At the r2SCAN level, Hg2WO4 (space group C2/c) (gap: G0W0, wavelength: 589, thickness: 500) shows a calculated Kane energy of the transition across the least direct gap of 1.71 eV.
At the r2SCAN level, Ruddlesden-Popper barium orthostannate (space group I4/mmm, No. 139) (gap: HSE06, wavelength: 589, thickness: 500) shows a calculated Kane energy of the transition across the least direct gap of 2.33 eV.
At the r2SCAN level, Mg3ZnS4 (space group P-43m) shows a calculated Kane energy of the transition across the least direct gap of 9.90 eV.
According to r2SCAN, delafossite copper gallium oxide has a calculated Kane energy of the transition across the least direct gap of 0.00 eV.